Calculated properties

Q: What does PET-OMat-S (machine-learned potential) give for the (101) facet of tetragonal indium monotelluride (film 11.1 angstroms in thickness)?
A: The γ_surf is 0.28 J m⁻².

Task: estimate the GGA-PBEsol result for Pd substituting for Ag (site 1 of 2) in ε-Ag3Sn (space group Pmmn) (1 in 24).
Answer: unit-cell parameter a 4.757 Å, unit-cell edge length b 5.925 Å, cell length c 5.117 Å, mean distance between the dopant and its 12 nearest neighbours 2.920 Å and relative change in volume per atom -0.712 %